First-principles data

FeSb2 (Pnnm) by r2SCAN meta-GGA → nearest neighbours (Fe–Sb) 2.59 Å